First-principles data

When Lu2Te3 (space group R-3m) is calculated with r²SCAN, the directionally averaged hole effective mass (harmonic mean) is 0.436 mₑ and the optical transition energy (median) is 4.295 eV.

We ran GLLB-SC on Na2ZnBr4 (space group Cmmm) (+2% biaxial strain in the (001) plane, other dimensions held) (remark: doubtful) and found that its directionally averaged hole effective mass (harmonic mean) is 1.434 mₑ.

When LiVTe2 (space group P6_3/mmc) is calculated with HSE (remark: doubtful), the directionally averaged hole effective mass (harmonic mean) is 0.520 mₑ.

We ran r²SCAN+D4 on C14H8N2Se3 (space group Pca2_1) (at 2 GPa) and found that its directionally averaged hole effective mass (harmonic mean) is 3.622 mₑ.

When Li4SnSiS6 (space group Cm) is calculated with r²SCAN, the directionally averaged hole effective mass (harmonic mean) is 1.145 mₑ.

When ScHI2 (space group R3m) (+3% shear strain between [1-100] and [0001]) is calculated with optB88-vdW, the directionally averaged hole effective mass (harmonic mean) is 0.900 mₑ.

When TiSn2SSe5 (space group P3m1) is calculated with BEEF-vdW, the directionally averaged hole effective mass (harmonic mean) is 0.948 mₑ.

We ran TASK on B6P2AsSb3 (space group P3m1) (remark: doubtful: the gap is so narrow that the bands may be inverted) and found that its directionally averaged hole effective mass (harmonic mean) is 0.262 mₑ.

When Al4SiC4 (space group P63mc) (-3% biaxial strain in the (0001) plane, other dimensions held) is calculated with r²SCAN, the directionally averaged hole effective mass (harmonic mean) is 1.046 mₑ, the strain energy is 34.49 meV/atom and the average in-plane normal stress (+ tensile, − compressive) is -17.59 GPa.

We ran AM05 on SrAl2ZrO6 (space group P4/mmm) and found that its directionally averaged hole effective mass (harmonic mean) is 0.783 mₑ.

We ran HSE on KNaSr2Cl6 (space group R3) (+2.25% uniaxial strain along [11-20]) (remark: doubtful) and found that its directionally averaged hole effective mass (harmonic mean) is 1.641 mₑ.

When InSeBr (space group P3m1) is calculated with HSE06+D3 (remark: doubtful), the directionally averaged hole effective mass (harmonic mean) is 0.482 mₑ.